Crystal	Symmetry	System	Functional	Remark	Volume per atom [Å³ per atom]
AuCdSi8	Cmmm	-	PET-OMat-S (machine-learned potential)	doubtful: it relaxed to a cell whose proportions differ from the given one's by over 8%	18.4
CuPt-ordered GaAlAs2	R3m	at 3 GPa	GFN1-xTB (tight binding)	-	21.9
Eu2GeP2	Ibam	-	PBE+U	-	25.7
Ir4CoCu4Al7 intermetallic	Cmm2	biaxially strained by -0.75% in the (100) plane	MACE-MPA-0 (machine-learned potential)	-	13.3
Ag4CuAl5	P-6m2	at 1.5 GPa	PET-OMat-S (machine-learned potential)	-	15.9
Al3P2As	P3m1	biaxially strained by +1.6% in the (0001) plane	SCAN	-	21.7
B2NAs	R3m	-	DFT (PBEsol)	-	9.7
ordered Ge0.1Si0.9	I-4m2	-	GFN1-xTB (tight binding)	-	22.2